| Crystal | System | Functional | Remark | Result |
|---|---|---|---|---|
| amorphous SiO$_2$ surface with an OH density of 4.1 nm⁻² | MoO2Cl2 adsorbed on a full inhibitor layer of phenol (bound by phenol + OH* → C6H5O* + H2O; 4.1 per nm²), 10 Pa gas pressure, 1.45 nm² cell | transition-state theory on rev-vdW-DF2//r2SCAN+rVV10 | not checked against measurements; one patch of a glass that a learned potential made; the slab has a lower form; with estimated vibrations | log₁₀ of the equilibrium fractional surface coverage of the undissociated molecule at 400 °C, reactions excluded -10.5 |
| aminated monoclinic HfO2(001), with 3.8 bridging NH2 and 3.8 bridging OH per nm² | HfCl4 adsorbed on a full inhibitor layer of butanethiol (bound by BuSH + NH2* → C4H9S* + NH3; 3.8 per nm²), 1.06 nm² cell, gas at 10 Pa | transition-state theory on rev-vdW-DF2//r2SCAN+rVV10 | not checked against measurements; the slab has a lower form; with estimated vibrations | log₁₀ of the equilibrium fractional surface coverage of the undissociated molecule at 250 °C, reactions excluded -10.6 |
| pristine TiN(100) | bis(acetylacetonato)dioxomolybdenum adsorbed, 10 Pa gas pressure, 1.78 nm² cell | transition-state theory on r2SCAN+rVV10 | not checked against measurements; crowded by its periodic images; the adsorbed molecule has a nearly broken bond | log₁₀ of the equilibrium fractional surface coverage of the undissociated molecule at 250 °C, reactions excluded 0.0 |